Relaxed structures from a DFT study of these cases:
- the reaction Al* + PMe3(g) → Al(PMe3)* at a top Al atom (originally bonded to 6 F) on α-AlF3(01-12) at its sixfold site
- the reaction Al(PMe3)* + 3 F* → Al vacancy + AlF3(PMe3)(g) at a top Al atom (originally bonded to 6 F) on α-AlF3(01-12) at its sixfold site
- the reaction Al* + 3 F* → Al vacancy + AlF3(g) at a top Al atom (originally bonded to 6 F) on α-AlF3(01-12) at its sixfold site
- the reaction Al* + 3 F* + PMe3(g) → Al vacancy + AlF3(PMe3)(g) at a top Al atom (originally bonded to 6 F) on α-AlF3(01-12) at its sixfold site
- the vacancy left by removing a top Al atom (originally bonded to 6 F) and 3 F on α-AlF3(01-12) at its sixfold site
- the etch reaction AlF3(s) + PMe3(g) → AlF3(PMe3)(g) of bulk AlF3 (R-3c)
- a top Al atom (originally bonded to 6 F) carrying 1 PMe3 on α-AlF3(01-12) at its sixfold site

They can include metastable forms and reference structures, such as a clean host or a free molecule. Learned potentials proposed many of the starting structures, and made any amorphous part.

A slab (Al48C3F144H9P), relaxed in r2SCAN+rVV10 with the first 56 atoms held:
205
Lattice="13.872 0 0 0.5614 13.8607 0 0 0 30" pbc="T T F"
F 6.68 0.451 6
F 13.616 0.451 6.001
F 3.353 3.916 6
F 10.285 3.914 6.001
F 6.958 7.379 6.001
F 13.898 7.383 6
F 3.633 10.847 6
F 10.57 10.849 6
F 1.965 0.369 7.363
F 8.901 0.369 7.363
F 3.991 1.794 7.396
F 10.927 1.794 7.397
F 5.574 3.834 7.363
F 12.509 3.834 7.362
F 0.663 5.26 7.395
F 7.6 5.259 7.396
F 2.246 7.3 7.363
F 9.181 7.299 7.362
F 4.272 8.725 7.396
F 11.207 8.725 7.395
F 5.854 10.765 7.363
F 12.791 10.765 7.363
F 0.944 12.19 7.396
F 7.88 12.19 7.396
Al 0.153 0.141 7.579
Al 7.089 0.141 7.579
Al 3.762 3.606 7.579
Al 10.697 3.606 7.58
Al 0.434 7.072 7.579
Al 7.37 7.071 7.579
Al 4.042 10.536 7.579
Al 10.978 10.537 7.579
Al 3.605 0.18 7.966
Al 10.541 0.18 7.967
Al 0.277 3.646 7.966
Al 7.214 3.645 7.967
Al 3.886 7.111 7.966
Al 10.822 7.111 7.965
Al 0.559 10.576 7.966
Al 7.494 10.576 7.966
F 6.93 1.913 8.076
F 13.866 1.913 8.076
F 2.002 3.298 8.083
F 8.938 3.297 8.086
F 3.603 5.378 8.076
F 10.539 5.378 8.075
F 5.611 6.763 8.085
F 12.546 6.763 8.082
F 7.211 8.843 8.075
F 14.147 8.843 8.077
F 2.283 10.227 8.084
F 9.219 10.228 8.083
F 3.883 12.308 8.076
F 10.819 12.308 8.077
F 5.891 13.693 8.084
F 12.827 13.693 8.084
F 4.141 3.34 9.424
F 11.076 3.335 9.414
F 0.81 6.796 9.424
F 7.743 6.805 9.424
F 4.424 10.271 9.417
F 1.1 13.732 9.415
F 8.032 13.741 9.424
F 11.33 10.302 9.472
F 3.293 0.611 9.614
F 10.216 0.581 9.615
F 6.895 4.071 9.615
F 13.834 4.071 9.614
F 3.572 7.533 9.616
F 10.511 7.513 9.618
F 7.205 11.008 9.617
F 14.129 11.002 9.613
F 5.459 0.613 10.88
F 12.391 0.594 10.856
F 0.669 2.015 10.868
F 7.603 2.025 10.882
F 2.129 4.062 10.875
F 9.059 4.071 10.881
F 4.274 5.482 10.886
F 11.209 5.463 10.884
F 5.734 7.53 10.881
F 12.674 7.507 10.884
F 0.966 8.933 10.868
F 7.883 8.948 10.883
F 2.419 11 10.859
F 4.558 12.422 10.874
F 9.353 11 10.959
F 11.494 12.411 10.978
Al 0.271 0.27 11.124
Al 7.21 0.282 11.136
Al 3.879 3.745 11.139
Al 10.815 3.737 11.125
Al 0.552 7.205 11.142
Al 7.488 7.213 11.141
Al 4.162 10.677 11.132
Al 3.745 0.285 11.348
Al 10.677 0.282 11.34
Al 0.415 3.742 11.344
Al 7.345 3.754 11.349
Al 0.708 10.664 11.348
Al 11.107 10.655 11.254
Al 4.02 7.215 11.351
Al 10.959 7.194 11.362
Al 7.635 10.681 11.357
F 3.492 2.048 11.617
F 10.415 2.048 11.572
F 5.593 3.423 11.617
F 12.534 3.408 11.605
F 7.089 5.511 11.615
F 14.042 5.5 11.62
F 2.27 6.88 11.614
F 9.197 6.867 11.607
F 10.705 8.935 11.622
F 3.771 8.978 11.612
F 12.848 10.314 11.598
F 5.874 10.357 11.589
F 14.327 12.437 11.608
F 7.373 12.454 11.614
F 2.552 13.824 11.613
F 9.485 13.834 11.632
F 6.916 0.772 12.876
F 13.823 0.762 12.852
F 10.498 4.136 12.881
F 3.568 4.208 12.883
F 7.172 7.667 12.882
F 14.116 7.663 12.884
F 3.87 11.151 12.868
F 1.155 10.374 13.043
F 10.878 11.019 12.988
F 4.147 0.024 13.069
F 11.074 0.173 13.076
F 0.819 3.472 13.066
F 7.716 3.49 13.081
F 4.401 6.937 13.073
F 11.338 6.854 13.07
F 7.947 10.4 13.073
F 12.655 4.077 14.35
F 11.51 8.978 14.344
F 13.023 11.062 14.3
F 1.279 12.554 14.319
F 2.135 0.675 14.394
F 4.264 2.159 14.429
F 9.318 7.549 14.405
F 2.384 7.566 14.426
F 4.542 9.076 14.397
F 8.156 12.571 14.383
Al 0.403 0.403 14.477
Al 7.292 0.425 14.518
Al 3.96 3.894 14.534
Al 10.914 3.895 14.531
F 5.708 4.122 14.469
F 0.927 5.609 14.457
F 7.848 5.613 14.461
Al 0.637 7.365 14.54
Al 7.581 7.365 14.534
Al 4.256 10.817 14.519
F 5.995 11.042 14.472
F 9.049 0.71 14.592
F 11.204 2.149 14.71
Al 11.294 10.715 14.802
Al 10.839 0.348 14.886
Al 3.878 0.403 14.907
Al 0.536 3.858 14.893
Al 7.468 3.876 14.918
Al 4.15 7.343 14.907
Al 11.095 7.338 14.915
Al 0.825 10.813 14.878
Al 7.789 10.795 14.907
F 10.998 12.513 14.936
F 9.515 10.446 15.01
F 5.675 0.095 15.11
F 12.649 0.063 15.082
F 0.239 2.041 15.108
F 7.14 2.072 15.13
F 2.335 3.561 15.119
F 9.272 3.558 15.085
F 3.828 5.537 15.138
F 10.799 5.506 15.15
F 5.946 7.022 15.097
F 12.901 7.003 15.128
F 0.528 9.012 15.148
F 2.639 10.484 15.088
F 4.116 12.474 15.117
F 7.43 8.994 15.161
F 11.657 10.595 16.435
F 0.647 11.356 16.447
F 3.583 0.814 16.495
F 7.247 4.207 16.539
F 14.038 4.197 16.484
F 10.748 7.649 16.508
F 3.867 7.761 16.493
F 7.515 11.283 16.485
P 10.6 0.402 17.304
H 8.885 13.377 17.394
H 10.123 12.119 17.523
H 9.321 2.437 17.642
H 12.92 12.666 17.666
C 9.852 13.13 17.834
H 12.923 0.471 17.943
H 11.065 2.706 17.854
C 10.241 2.016 18.052
C 12.659 13.635 18.1
H 9.751 13.159 18.92
H 10.131 1.918 19.133
H 12.492 13.52 19.172

A slab (Al48C3F144H9P), relaxed in r2SCAN+rVV10 with the first 56 atoms held:
205
Lattice="13.872 0 0 0.5614 13.8607 0 0 0 30" pbc="T T F"
F 6.68 0.451 6
F 13.616 0.451 6.001
F 3.353 3.916 6
F 10.285 3.914 6.001
F 6.958 7.379 6.001
F 13.898 7.383 6
F 3.633 10.847 6
F 10.57 10.849 6
F 1.965 0.369 7.363
F 8.901 0.369 7.363
F 3.991 1.794 7.396
F 10.927 1.794 7.397
F 5.574 3.834 7.363
F 12.509 3.834 7.362
F 0.663 5.26 7.395
F 7.6 5.259 7.396
F 2.246 7.3 7.363
F 9.181 7.299 7.362
F 4.272 8.725 7.396
F 11.207 8.725 7.395
F 5.854 10.765 7.363
F 12.791 10.765 7.363
F 0.944 12.19 7.396
F 7.88 12.19 7.396
Al 0.153 0.141 7.579
Al 7.089 0.141 7.579
Al 3.762 3.606 7.579
Al 10.697 3.606 7.58
Al 0.434 7.072 7.579
Al 7.37 7.071 7.579
Al 4.042 10.536 7.579
Al 10.978 10.537 7.579
Al 3.605 0.18 7.966
Al 10.541 0.18 7.967
Al 0.277 3.646 7.966
Al 7.214 3.645 7.967
Al 3.886 7.111 7.966
Al 10.822 7.111 7.965
Al 0.559 10.576 7.966
Al 7.494 10.576 7.966
F 6.93 1.913 8.076
F 13.866 1.913 8.076
F 2.002 3.298 8.083
F 8.938 3.297 8.086
F 3.603 5.378 8.076
F 10.539 5.378 8.075
F 5.611 6.763 8.085
F 12.546 6.763 8.082
F 7.211 8.843 8.075
F 14.147 8.843 8.077
F 2.283 10.227 8.084
F 9.219 10.228 8.083
F 3.883 12.308 8.076
F 10.819 12.308 8.077
F 5.891 13.693 8.084
F 12.827 13.693 8.084
F 4.161 3.338 9.411
F 0.812 6.797 9.423
F 7.745 6.811 9.426
F 4.418 10.268 9.426
F 11.353 10.264 9.412
F 8.03 13.736 9.414
F 11.056 3.367 9.475
F 1.062 13.747 9.472
F 3.301 0.608 9.615
F 10.253 0.611 9.616
F 6.923 4.08 9.619
F 13.799 4.092 9.585
F 3.566 7.537 9.614
F 10.513 7.512 9.62
F 7.168 11.002 9.612
F 14.121 10.983 9.62
F 2.141 4.068 10.788
F 5.464 0.616 10.87
F 0.682 2.002 10.88
F 7.606 2.029 10.875
F 4.279 5.487 10.881
F 5.73 7.538 10.874
F 12.677 7.517 10.886
F 0.936 8.923 10.907
F 7.874 8.955 10.884
F 2.407 10.982 10.881
F 9.332 10.997 10.865
F 4.568 12.41 10.877
F 11.491 12.408 10.86
F 12.402 0.592 10.984
F 9.078 4.08 10.968
F 11.215 5.475 10.959
Al 7.209 0.287 11.124
Al 3.885 3.744 11.12
Al 0.55 7.19 11.14
Al 7.483 7.216 11.142
Al 4.155 10.678 11.143
Al 11.09 10.674 11.121
Al 0.425 3.73 11.247
Al 10.829 3.734 11.249
Al 0.284 0.267 11.253
Al 10.675 0.273 11.349
Al 4.021 7.217 11.346
Al 7.62 10.685 11.345
Al 3.752 0.282 11.351
Al 7.356 3.758 11.359
Al 10.954 7.21 11.359
Al 0.692 10.664 11.36
F 10.421 2.023 11.633
F 3.49 2.055 11.606
F 5.593 3.433 11.609
F 12.58 3.395 11.614
F 7.086 5.523 11.617
F 14.059 5.479 11.597
F 2.271 6.876 11.611
F 9.194 6.901 11.621
F 3.769 8.976 11.619
F 10.698 8.979 11.591
F 12.802 10.342 11.602
F 5.87 10.355 11.617
F 7.371 12.449 11.607
F 14.319 12.413 11.646
F 2.579 13.794 11.614
F 9.477 13.807 11.582
F 10.755 11.138 12.849
F 6.945 0.764 12.867
F 0.966 3.499 12.935
F 3.543 4.229 12.865
F 14.113 7.55 12.913
F 7.149 7.689 12.88
F 3.852 11.146 12.887
F 0.071 0.722 13.002
F 10.621 4.12 13.005
F 4.193 0.015 13.053
F 7.702 3.495 13.078
F 4.401 6.945 13.074
F 11.357 7.001 13.068
F 1.098 10.321 13.059
F 7.981 10.403 13.073
F 11.516 13.804 13.073
F 2.191 0.736 14.308
F 12.789 4.198 14.314
F 12.934 11.037 14.302
F 1.251 12.473 14.289
F 8.135 12.544 14.349
F 11.163 2.072 14.365
F 4.286 2.19 14.366
F 5.724 4.161 14.415
F 2.359 7.496 14.403
F 9.301 7.638 14.376
F 4.486 9.091 14.42
F 11.493 9.083 14.417
Al 7.279 0.419 14.519
Al 3.996 3.901 14.505
F 7.853 5.651 14.469
Al 7.57 7.383 14.528
Al 4.222 10.844 14.547
Al 11.205 10.807 14.48
F 5.978 11.028 14.512
Al 0.593 3.799 14.599
Al 0.619 7.358 14.582
F 9.032 0.607 14.661
Al 0.494 0.344 14.806
Al 10.994 3.845 14.796
F 0.9 5.564 14.816
Al 3.861 0.435 14.896
Al 10.86 0.385 14.874
Al 7.49 3.881 14.911
Al 4.139 7.343 14.903
Al 11.05 7.347 14.897
Al 0.816 10.833 14.876
Al 7.772 10.813 14.905
F 12.591 0.064 15.008
F 10.737 5.605 15.038
F 5.672 0.074 15.087
F 7.127 2.069 15.108
F 0.212 2.211 15.129
F 9.234 3.546 15.071
F 2.317 3.591 15.108
F 3.836 5.529 15.136
F 12.868 7.047 15.142
F 5.934 7.067 15.108
F 0.53 9.001 15.136
F 9.572 10.489 15.058
F 11.078 12.431 15.14
F 4.103 12.5 15.128
F 7.443 9.022 15.168
F 2.612 10.505 15.153
F 0.858 0.1 16.415
F 11.509 3.558 16.383
F 14.242 11.184 16.442
F 3.701 0.939 16.471
F 7.168 4.236 16.511
F 3.806 7.73 16.488
F 10.748 7.79 16.478
F 7.597 11.297 16.495
P 10.65 0.651 17.302
H 8.411 1.574 17.507
H 9.661 2.822 17.626
H 9.807 12.537 17.587
H 12.986 0.389 17.817
H 11.534 12.183 17.824
C 9.395 1.807 17.915
H 12.475 2.088 17.852
C 10.74 12.906 18.017
C 12.196 1.074 18.131
H 9.342 1.74 19.003
H 10.616 13.009 19.096
H 12.059 1.013 19.212
